First-principles data

We ran PBE+D3 on KNaAu₄ (P6₃mc) (remark: doubtful: it includes the strain energy of another functional's geometry) and found that its ΔH_mix relative to KAu₂ (P63/mmc) and NaAu₂ (P63/mmc) is 12.23 meV atom⁻¹.